| Compound | System | Functional | Remark | Result |
|---|---|---|---|---|
| CH$_3$NC(CH$_3$)(O)NCH$_3$* fragmentation step giving CH$_3$NC(CH$_3$)O* + CH$_3$N* on an Ru(10$\bar{1}$1) slab | - | RPBE//rev-vdW-DF2 | not checked against measurements | reaction energy (each species adsorbed separately) -1.51 eV |
| CH$_3$* → CH$_2$* + H* on Mo(110) | - | rev-vdW-DF2 | not checked against measurements | reaction energy (each species adsorbed separately) -0.24 eV |
| amorphous SiO$_2$ with 4.1 OH per 100 Å² of surface | reaction O-[C4H12NSi]* + HfCl4 → O-HfCl3* + [C4H12NSi]Cl at a full inhibitor layer of bis(dimethylamino)dimethylsilane (bound by SiMe2(NMe2)2 + H* → SiC4H12N* + C2H7N; 2.1 per nm²), 1.45 nm² supercell | rev-vdW-DF2//r2SCAN+rVV10 | not checked against measurements; one patch of a glass that a learned potential made; other bonds change too; the slab has a lower form | reaction energy (from the separated reactants to the adsorbed products) -0.52 eV; reaction energy (from the separated reactants to the separated products) 0.01 eV |